First-principles data

Calculations on Au$_2$GaBi in No. 59 with r2SCAN meta-GGA yield a Bi quadrupolar asymmetry parameter η$_Q$ of 0.03.